orthorhombic Ge2Si (#74), sheared by +1.5% between the [001] and [100] axes by mBJ → theoretical direct band gap 0.987 eV
Zn2SSe (P3m1) by r2SCAN meta-GGA → theoretical band gap 1.9 eV
tetragonal AlGa2PAs2 (#119), +1.5% strain along the [100] axis, no transverse cell relaxation by DFT (PBEsol) → mean NN distance 2.420 Å, shortest center-to-vertex distance in the P coordination polyhedron 2.387 Å, longest P–X distance (X = first-shell neighbor) 2.400 Å
TiSnS4, sheet by r2SCAN meta-GGA → ionization potential 6.8 eV